Simulation summary

crystal  space group  functional  remark  average of the 2 shortest interatomic distances from the Mn site [Å]
monoclinic RbMnPBr  #9  PBEsol  not the ground state  2.155